Calculated properties

Task: estimate the HSE06 result for Be on Ga's site next to F on O's site in beta-Ga2O3 in C2/m (in its lowest form at each charge) (remark: the supercell may bias an open shell's anisotropy; not checked against measurements).
Answer: thermodynamic transition level ε(+1/0) relative to the valence band maximum at a hydrostatic volumetric strain of -1.5% 0.461 eV, thermodynamic transition level ε(+1/0) relative to the valence band maximum at a hydrostatic volumetric strain of +1.5% 0.506 eV, CTL (+1/0) referenced to the valence band edge, -2% in-plane biaxial strain on (001) 0.226 eV, CTL (+1/0) referenced to the valence band edge, +2% in-plane biaxial strain on (001) 0.672 eV, (+1/0) charge transition level above the VBM at -1% strain under uniaxial stress along [100] 0.438 eV and (+1/0) charge transition level above the VBM at +1% strain under uniaxial stress along [100] 0.531 eV

Task: estimate the HSE06 result for the Y–N complex (Y(Zr)–N(O)) in monoclinic zirconium dioxide (global-minimum configuration found for each charge state) (remark: the supercell may bias an open shell's anisotropy; its two charges lie on unlike sites or axes; not checked against measurements).
Answer: thermodynamic transition level ε(+4/+3) relative to the valence band maximum at a hydrostatic volumetric strain of -1.5% 0.849 eV, thermodynamic transition level ε(+4/+3) relative to the valence band maximum at a hydrostatic volumetric strain of +1.5% 1.048 eV, CTL (+4/+3) referenced to the valence band edge, -2% in-plane biaxial strain on (001) 0.885 eV, CTL (+4/+3) referenced to the valence band edge, +2% in-plane biaxial strain on (001) 1.128 eV, (+4/+3) charge transition level above the VBM at -1% strain under uniaxial stress along [100] 0.929 eV and (+4/+3) charge transition level above the VBM at +1% strain under uniaxial stress along [100] 0.949 eV

Q: What does HSE06 give for the Sn–Nb complex (Sn(Hf)–Nb(Hf)) in baddeleyite-type hafnia (global-minimum configuration found for each charge state) (remark: the supercell may bias an open shell's anisotropy; its two charges lie on unlike sites or axes; not checked against measurements)?
A: The thermodynamic transition level ε(+1/0) relative to the valence band maximum at a hydrostatic volumetric strain of -1.5% is 3.818 eV, the thermodynamic transition level ε(+1/0) relative to the valence band maximum at a hydrostatic volumetric strain of +1.5% is 3.761 eV, the CTL (+1/0) referenced to the valence band edge, -2% in-plane biaxial strain on (001) is 3.979 eV, the CTL (+1/0) referenced to the valence band edge, +2% in-plane biaxial strain on (001) is 3.650 eV, the (+1/0) charge transition level above the VBM at -1% strain under uniaxial stress along [100] is 3.827 eV and the (+1/0) charge transition level above the VBM at +1% strain under uniaxial stress along [100] is 3.728 eV.

Q: What does HSE06 give for the C–Al complex (C(Si)–Al(Si)) in 3C-silicon carbide (global-minimum configuration found for each charge state) (remark: a charge isn't stable at this strain; not checked against measurements)?
A: The thermodynamic transition level ε(+1/0) relative to the valence band maximum at a hydrostatic volumetric strain of -1.5% is -0.070 eV, the charge transition level ε(+1/0) relative to the VBM at -2% biaxial strain in the (001) plane, most favorable defect orientation is -0.209 eV, the charge transition level ε(+1/0) relative to the VBM at +2% biaxial strain in the (001) plane, most favorable defect orientation is -0.055 eV and the defect level E(+1/0) − Ev in the most stable orientation, uniaxially stressed along [110] to -1% strain is -0.107 eV.

Task: estimate the HSE06 result for Ga-site Na (Na(Ga)) in gallium arsenide (GaAs) (global-minimum configuration found for each charge state) (remark: the spin is unsure).
Answer: thermodynamic transition level ε(0/-1) relative to the valence band maximum at a hydrostatic volumetric strain of -1.5% 0.200 eV, thermodynamic transition level ε(0/-1) relative to the valence band maximum at a hydrostatic volumetric strain of +1.5% 0.213 eV, charge transition level ε(0/-1) relative to the VBM at -2% biaxial strain in the (001) plane, most favorable defect orientation 0.158 eV, charge transition level ε(0/-1) relative to the VBM at +2% biaxial strain in the (001) plane, most favorable defect orientation 0.125 eV, defect level E(0/-1) − Ev in the most stable orientation, uniaxially stressed along [110] to -1% strain 0.145 eV and defect level E(0/-1) − Ev in the most stable orientation, uniaxially stressed along [110] to +1% strain 0.188 eV

Q: What does HSE06 give for Be on Ga's site next to a vacancy of Ga in wurtzite GaN in P63mc (in its lowest form at each charge) (remark: the pair may not be bound; not checked against measurements)?
A: The thermodynamic transition level ε(-2/-3) relative to the valence band maximum at a hydrostatic volumetric strain of -1.5% is 2.222 eV, the thermodynamic transition level ε(-2/-3) relative to the valence band maximum at a hydrostatic volumetric strain of +1.5% is 2.183 eV, the CTL (-2/-3) referenced to the valence band edge, -2% in-plane biaxial strain on (001) is 2.214 eV, the CTL (-2/-3) referenced to the valence band edge, +2% in-plane biaxial strain on (001) is 2.047 eV, the defect level E(-2/-3) − Ev in the most stable orientation, uniaxially stressed along [100] to -1% strain is 2.166 eV and the defect level E(-2/-3) − Ev in the most stable orientation, uniaxially stressed along [100] to +1% strain is 2.172 eV.

Q: What does HSE06 give for the Cu–Mg complex (Cu(i)–Mg(Al)) in alpha-aluminum oxide in R-3c (global-minimum configuration found for each charge state) (remark: the supercell may bias an open shell's anisotropy; not checked against measurements)?
A: The thermodynamic transition level ε(+1/0) relative to the valence band maximum at a hydrostatic volumetric strain of -1.5% is 3.301 eV, the thermodynamic transition level ε(+1/0) relative to the valence band maximum at a hydrostatic volumetric strain of +1.5% is 3.310 eV, the CTL (+1/0) referenced to the valence band edge, -2% in-plane biaxial strain on (001) is 3.339 eV, the CTL (+1/0) referenced to the valence band edge, +2% in-plane biaxial strain on (001) is 3.040 eV, the defect level E(+1/0) − Ev in the most stable orientation, uniaxially stressed along [100] to -1% strain is 3.332 eV and the defect level E(+1/0) − Ev in the most stable orientation, uniaxially stressed along [100] to +1% strain is 3.291 eV.

Q: What does HSE06 give for C on Si's site next to S on Si's site in diamond cubic Si in Fd-3m (in its lowest form at each charge)?
A: The thermodynamic transition level ε(+1/0) relative to the valence band maximum at a hydrostatic volumetric strain of -1.5% is 0.386 eV, the thermodynamic transition level ε(+1/0) relative to the valence band maximum at a hydrostatic volumetric strain of +1.5% is 0.427 eV, the charge transition level ε(+1/0) relative to the VBM at -2% biaxial strain in the (001) plane, most favorable defect orientation is 0.274 eV, the charge transition level ε(+1/0) relative to the VBM at +2% biaxial strain in the (001) plane, most favorable defect orientation is 0.269 eV, the defect level E(+1/0) − Ev in the most stable orientation, uniaxially stressed along [110] to -1% strain is 0.316 eV and the defect level E(+1/0) − Ev in the most stable orientation, uniaxially stressed along [110] to +1% strain is 0.367 eV.

Q: What does HSE06 give for N on O's site next to N on O's site in rhombohedral LaAlO3 in R-3c (in its lowest form at each charge) (remark: rough, as the host's stress is far from linear; the supercell may bias an open shell's anisotropy; depends on the cell's size; not checked against measurements)?
A: The thermodynamic transition level ε(+4/+3) relative to the valence band maximum at a hydrostatic volumetric strain of -1.5% is 0.984 eV, the thermodynamic transition level ε(+4/+3) relative to the valence band maximum at a hydrostatic volumetric strain of +1.5% is 1.172 eV, the CTL (+4/+3) referenced to the valence band edge, +2% in-plane biaxial strain on (001) is 0.874 eV and the defect level E(+4/+3) − Ev in the most stable orientation, uniaxially stressed along [100] to -1% strain is 0.969 eV.